According to r²SCAN+D3(BJ), a (11-20) slab of SnSc2N (R-3m) (4.9 Å thin film) has a surface energy of 1.80 J m-2. At the rVV10 level, an ultrathin sheet of InGeTe3 (R-3) (1L nanosheet) shows an electron effective mass m* of 0.10 m0. At the HSE06 level, the point defect Hf_Ti (12-fold site) in Ga2Ti6P (P-62m) (site fraction 1/18) shows a density of states within about 0.4 eV of the Fermi energy of 0.610 states/eV per atom. At the r²SCAN level, the (101) surface of ScAgTe2 (P-421m) (15.1 Å film) shows an electron affinity of 4.34 eV. According to SG4, K3Na3Sb2 (Cm) has a calculated bandgap energy of 0.39 eV. According to HISS, a (110) slab of iron difluoride (C2/m) (9.2 Å thin film) (remark: not the ground state) has a net magnetization of 1.33 μB per atom. According to PBEsol, a neutral Al-on-P antisite (site 5 of 7) in InGaAl5P7 (R3m) (42-atom cell, from the pure elements) has a defect formation energy of 3.98 eV. According to PBEsol, the neutral point defect v_Si (next to 4 Fe) in IrFe3Sr4Si4 (P-4m2) (24-atom supercell, elemental reference states) has a defect formation energy of 3.57 eV. According to PBEsol, NiCuZn4Se8 (F-43m) has an E_form of -0.20 eV atom⁻¹. According to PBEsol+SOC, a (100) slab of InPt2U2 (P4/mbm) (11.5 Å thin film) (remark: not the ground state) has an E_vac − E_F of 3.40 eV. According to GFN1-xTB (tight binding), WNb2Se2S4 (Cm) has a calculated bandgap energy of 0.00 eV. At the HSE06 level, Ge substituting for Sb (site 1 of 3) in Ga7As4Sb3 (P1) (1 in 6) shows a calculated width of the largest electronic gap close to E_F of 0.402 eV and a calculated E_LUMO − E_HOMO of 0.000 eV. According to PBEsol, Zn substituting for Au (4-fold site) in BaAu3Ge (C2/m) (1 in 18) has a ΔE_sub of 0.25 eV. At the HSE06 level, a neutral Cu vacancy in Ir3Cu (P4/mmm) (32-atom cell, Cu-rich) (remark: doubtful: it includes the strain energy of another functional's geometry) shows a defect formation energy of 1.99 eV. According to HSE06, a (11-20) slab of AcCsTe2 (R-3m) (7.2 Å thin film) has an electron affinity of 2.26 eV. At the OFR2 level, VMo2C2 (R-3m) shows a density of states within about 0.2 eV of the Fermi energy of 0.554 states/eV per atom. According to PBEsol, the point defect Fe_Zn (site 2 of 2) in HZn2BO4 (P21) (site fraction 1/8) has a total spin magnetic moment of the cell of 4 μ_B and a largest on-site spin moment of 3.285 μ_B. At the PBEsol level, a (010) slab of laurionite-type SrHOI (8.4 Å thin film) shows a surface energy of 0.45 J m-2. At the HSE06 level, the point defect Au_Al in Heusler AlRu2Nb (site fraction 1/8) shows a density of states within about 0.4 eV of the Fermi energy of 0.271 states/eV per atom. According to r²SCAN, a (100) slab of WMnGa2O8 (Cmmm) (9.5 Å thin film) has a net magnetization of 0.25 μB per atom. At the r²SCAN level, a (100) thin film of NiCuO2 (thickness t ≈ 7 Å (ordered-cell indices), Ag substitution at the outermost Cu sites) shows a net magnetization of 0.12 μB per atom. At the r²SCAN level, a (001) slab of HfBa2O4 (I4/mmm) (20.0 Å thin film) (remark: doubtful: the cell, or its vacuum, may be too small for this result) shows a calculated bandgap energy of 3.26 eV. At the PBEsol+SOC level, a (10-10) slab of Bi2SmLi3 (P-3m1) (4.1 Å thin film) shows a surface energy of 0.81 J m-2. At the r²SCAN level, C substituting for B in Cr2NiB2 (P4/mbm) (1 in 16) shows a density of states within about 0.4 eV of the Fermi energy of 0.694 states/eV per atom. According to r²SCAN, a (11-20) slab of VTa2C2 (R-3m) (7.7 Å thin film) has a mean nearest-neighbour (NN) spacing of 2.047 Å, an extent of the slab's atomic coordinates along the surface normal of 6.137 Å and a shortest nearest-neighbor distance of 1.943 Å. At the AM05 level, a (110) slab of PdMn2Hf3 (P4/mmm) (9.0 Å thin film) shows a calculated bandgap energy of 0.00 eV. According to rev-vdW-DF2, a (100) slab of TiSiNbGe3 (C2) (4.3 Å thin film) (remark: doubtful: it includes the strain energy of another functional's geometry) has a surface energy of 1.32 J m-2. At the HSE06 level, a (11-20) slab of OsCoF6 (R-3) (10.4 Å thin film) shows a calculated bandgap energy of 1.63 eV. At the PET-OMAD-S (machine-learned potential) level, a neutral Sb vacancy (5-fold site) in CaSb3 (C2/m) (32-atom cell, Sb-rich) shows a defect formation energy of 0.76 eV. At the r²SCAN+D4 level, Cs3F2Cl (P-3m1) shows an E_form of -2.66 eV atom⁻¹. According to r²SCAN, the (100) surface of Ag5F4Br (I4/m) (11.7 Å film) has an ionization energy of 5.78 eV. At the PBEsol level, the neutral point defect H_i in Fe2Sr3O4Cl2 (I4/mmm) (33-atom supercell, elemental reference states) shows a defect formation energy of 1.25 eV.